First-principles data

[r2SCAN+rVV10] HCl/4H-SiC(112̄0) at 7.5 HCl nm⁻², from the clean surface, 1.07 nm² supercell (remark: from a provisional projection): average Cl–Si ICOHP of added Cl bonded to 1 Si = -7.39 eV, ICOBI_avg (Cl–Si) for added Cl with 1 Cl–Si bonds = 0.86